Computed values

Calculations on AgIn (Pm, No. 6) with GGA-PBEsol yield a density of states within about 0.4 eV of the Fermi level of 0.307 states/eV per atom.
Calculations on Al_{Zn} (site 3 of 3) in CoO4Zn3 (Pm, No. 6) (sublattice concentration 1/12) with GGA-PBE (remark: doubtful) yield a density of states within about 0.4 eV of the Fermi level of 0.142 states/eV per atom.
With AM05, we obtain for GeH2SnV2 (Pmm2, No. 25) a density of states within about 0.4 eV of the Fermi level of 0.619 states/eV per atom and an energy of mixing from VSnH and VGeH in the P-6m2 structure of 33.86 meV/atom.
With GGA-PBEsol, we obtain for neutral V_{Ta} (site 1 of 4) in CN2Ta3 (Pmm2, No. 25) (cell size N_atoms = 24) a density of states within about 0.4 eV of the Fermi level of 0.331 states/eV per atom.
Calculations on Pt_{Ir} (site 1 of 2) in HfIr2Si4Ti (Pm, No. 6) (sublattice concentration 1/8) with GGA-PBE yield a density of states within about 0.4 eV of the Fermi level of 0.487 states/eV per atom.
With LDA, we obtain for neutral V_{C} (site 2 of 3) in C3HfNbTa (Imm2, No. 44) (cell size N_atoms = 30) a density of states within about 0.4 eV of the Fermi level of 0.289 states/eV per atom.
Calculations on O_{N} in AsIn2N (R3m, No. 160) (-2% biaxial strain in the (0001) plane (indexed on the ordered cell), 1 in 7) with r²SCAN yield a density of states within about 0.4 eV of the Fermi level of 0.181 states/eV per atom.
Calculations on neutral Si_{Ta} in C2SiTa (P6_3mc, No. 186) (cell size N_atoms = 32) with revPBE yield a density of states within about 0.4 eV of the Fermi level of 0.323 states/eV per atom.
Calculations on B_{C} (site 2 of 3) in C5Ti8 (R-3m, No. 166) (sublattice concentration 1/10) with r²SCAN yield a density of states within about 0.4 eV of the Fermi level of 0.494 states/eV per atom.
Calculations on neutral V_{Ba} in BaPPt (P2_13, No. 198) (cell size N_atoms = 24) with LDA yield a density of states within about 0.4 eV of the Fermi level of 0.384 states/eV per atom.
Calculations on Cr2MoN6W3 (R3, No. 146) with optB86b-vdW yield a density of states within about 0.4 eV of the Fermi level of 0.622 states/eV per atom.
Calculations on AgCsF3 (I4/mcm, No. 140) with r2SCAN+SOC yield a density of states within about 0.4 eV of the Fermi level of 0.253 states/eV per atom.
With GGA-PBEsol, we obtain for S substituting for N (site 2 of 4) in Ti4V3MoN4 (Pmm2) (12.5% S) a density of states within about 0.4 eV of the Fermi level of 0.743 states/eV per atom.
With GGA-PBE, we obtain for a neutral Se vacancy (site 4 of 4) in TaNb3Se8 (P2/m) (24-atom cell) a density of states within about 0.4 eV of the Fermi level of 0.623 states/eV per atom.
With PBE+D3(BJ), we obtain for Pt2S3Te (P3m1, No. 156) a density of states within about 0.4 eV of the Fermi level of 0.252 states/eV per atom.
Calculations on a neutral S vacancy (next to 3 In) in In2GaS4 (P3m1) (28-atom cell) with PBE+D3(BJ) yield a density of states within about 0.4 eV of the Fermi level of 0.274 states/eV per atom.
Calculations on Zr2TiMoSi4 (Pm) with r²SCAN yield a density of states within about 0.4 eV of the Fermi level of 0.504 states/eV per atom.
Calculations on Bi_{Se} (site 1 of 3) in Hf4S2Se3Te3 (P3m1, No. 156) (sublattice concentration 1/9) with PBE+D3(BJ) yield a density of states within about 0.4 eV of the Fermi level of 0.292 states/eV per atom.
Calculations on Al substituting for Sn in SiSn (R-3m) (7.14% Al) with GGA-PBEsol (remark: doubtful) yield a density of states within about 0.4 eV of the Fermi level of 0.256 states/eV per atom.
With GGA-PBE, we obtain for InNb3 (Pm-3n, No. 223) a density of states within about 0.4 eV of the Fermi level of 1.356 states/eV per atom.
With LDA, we obtain for AlAsGaN (P3m1, No. 156) a density of states within about 0.4 eV of the Fermi level of 0.095 states/eV per atom.
Calculations on Al3CuNiPt (R3m, No. 160) with LDA yield a density of states within about 0.4 eV of the Fermi level of 0.498 states/eV per atom.
Calculations on RbSbO3 (Pm-3m) with GGA-PBEsol (remark: doubtful) yield a density of states within about 0.4 eV of the Fermi level of 0.118 states/eV per atom.
With GGA-PBEsol, we obtain for HfN3Ti2 (I4/mmm, No. 139) a density of states within about 0.4 eV of the Fermi level of 0.379 states/eV per atom.
With LDA, we obtain for neutral V_{Ti} (next to 2 C and 4 N) in CN4Ti5 (C2/m, No. 12) (cell size N_atoms = 30) a density of states within about 0.4 eV of the Fermi level of 0.299 states/eV per atom.
Calculations on NaCu4S4 (P-3m1) with SCAN yield a density of states within about 0.4 eV of the Fermi level of 0.253 states/eV per atom.
Calculations on P_{Si} (site 3 of 3) in CSi7 (R3, No. 146) (sublattice concentration 1/28) with GGA-PBEsol yield a density of states within about 0.4 eV of the Fermi level of 0.212 states/eV per atom.
With GGA-PBE, we obtain for O_{C} (site 2 of 3) in C3N3Nb5Ti (Cm, No. 8) (doped with 16.7% oxygen) a density of states within about 0.4 eV of the Fermi level of 0.381 states/eV per atom.
Calculations on neutral V_{W} in B2 TaW (cell size N_atoms = 32) with GGA-PBE yield a density of states within about 0.4 eV of the Fermi level of 0.785 states/eV per atom.
Calculations on neutral Ge_{Si} in C3GeSi4 (P-43m, No. 215) (cell size N_atoms = 32) with GGA-PBE (remark: doubtful) yield a density of states within about 0.4 eV of the Fermi level of 0.112 states/eV per atom.
Calculations on C12HfSi9Ta2 (P31m, No. 157) with r²SCAN yield a density of states within about 0.4 eV of the Fermi level of 0.184 states/eV per atom.
Calculations on neutral V_{Fe} in Fe2Lu (Fd-3m, No. 227) (cell size N_atoms = 24) with GGA-PBEsol yield a density of states within about 0.4 eV of the Fermi level of 1.050 states/eV per atom, a spin polarisation near the Fermi level of -12.53 %, a net spin moment of the cell of 20.52 μB and a largest spin moment on one atom of 1.696 μB.